Simulation summary

Fe2CoGe (F-43m), Rh substituting for Co, 1 in 8
functional: r2SCAN meta-GGA
remark: doubtful: it includes the strain energy of another functional's geometry
substitution energy: -0.43 eV

ordered Mg0.4Cd0.6S0.2Se0.8 (R3m, #160)
functional: HSE06 hybrid DFT
energy of formation: -1.03 eV/atom

Ni2Mg (Fd-3m, #227), Mn dopant on a Ni site (MnNi), substitution level 1/16
functional: PBEsol+SOC
remark: doubtful
net spin moment of the cell: 3.056 μB

InCu2Pt3(010) surface (Cmmm, #65), d_slab = 6.0 Å
functional: r²SCAN+SOC
remark: doubtful: it includes the strain energy of another functional's geometry
surface energy: 1.49 J/m2

CuNiZr2(001) surface (P21/m, #11), d_slab = 11.9 Å
functional: r2SCAN meta-GGA
density of states within about 0.2 eV of the Fermi level: 0.893 states/eV per atom

IrFeTi2(110) surface (P4/mmm, #123), d_slab = 8.4 Å
functional: DFT (PBEsol)
density of states within about 0.2 eV of the Fermi level: 0.540 states/eV per atom
largest spin moment on one atom: 0.000 μB

BiAuPdPt (F-43m, #216), neutral vacancy on the Bi sublattice (VBi), 32-atom supercell
functional: DFT (PBEsol)
remark: doubtful
density of states within about 0.4 eV of the Fermi level: 0.482 states/eV per atom

B4N3P (Amm2, #38), Si dopant on a P site (SiP), substitution level 1/8
functional: TPSS
calculated gap between filled and empty levels: 0.000 eV

anti-ThCr2Si2-type BiLa2O2, Ca dopant on a Bi site (CaBi), substitution level 1/5
functional: HSE06 hybrid DFT
density of states within about 0.4 eV of the Fermi level: 0.030 states/eV per atom

ullmannite-type IrSbSe (P213), (001) surface, 6.2 Å film
functional: HSE12
calculated smallest direct gap: 1.137 eV

SnBa3Cl2, (010) thin film, thickness ≈ 10 Å, indices referred to the ordered cell, Ca substituted for the outermost Ba
functional: BLYP
calculated band gap: 0.19 eV

ZnCu4Ca2Ge3 (P-4m2, #115), neutral Zn on the Cu site (ZnCu) (site 2 of 3), 30-atom simulation cell, with respect to the elemental phases
functional: vdW-DF-cx
remark: doubtful: it includes the strain energy of another functional's geometry
defect formation energy: -0.04 eV

V14WMo (Cmmm), neutral W-on-V antisite (site 2 of 6), 32-atom cell
functional: r²SCAN+SOC
density of states within about 0.4 eV of the Fermi level: 1.360 states/eV per atom

ordered BeAl0.5Ga0.5SiN3 (P1, #1)
functional: r2SCAN meta-GGA
bulk modulus: 221 GPa

BiSb3Te6, (010) film, about 8 Å thick (on the ordered crystal's own axes), with S for the outermost Te
functional: HISS
electron affinity: 4.30 eV

Ni2AuIn2 (P4/mbm), Hg substituting for In, 1 in 12
functional: r²SCAN+rVV10
substitution energy: 0.80 eV

Pt3Pd3GeSi2 (P3), neutral Pt-on-Pd antisite, 27-atom cell
functional: HSE06 hybrid DFT
density of states within about 0.4 eV of the Fermi level: 0.157 states/eV per atom

Co9WNb2 (P4/mmm, #123), Mo dopant on a Nb site (MoNb), substitution level 1/8
functional: HSE06 hybrid DFT
substitution energy: 1.31 eV

Hf4CN (I41md, #109), B dopant on a N site (BN), substitution level 1/6
functional: MVS
density of states within about 0.4 eV of the Fermi level: 0.400 states/eV per atom

CsCl-type InRh (Pm-3m, #221)
functional: N12
density of states within about 0.4 eV of the Fermi level: 0.514 states/eV per atom

Ga4Au3IrLa2 (C222, #21), Cu dopant on an Au site (CuAu) (5-fold site), substitution level 1/9
functional: r2SCAN meta-GGA
density of states within about 0.4 eV of the Fermi level: 0.524 states/eV per atom

magnesium telluride(100) surface (P42/mnm, #136), d_slab = 11.6 Å
functional: WC
calculated band gap: 2.59 eV
measured: bulk MgTe (phase not stated): band gap = 3.49 eV

AlGa5N5As (Cm, #8)
functional: HSEsol
density of states within about 0.4 eV of the Fermi level: 0.026 states/eV per atom

Y2Ir3Ga (R-3m), Zn substituting for Ga, 1 in 4
functional: DFT-LDA
density of states within about 0.4 eV of the Fermi level: 0.643 states/eV per atom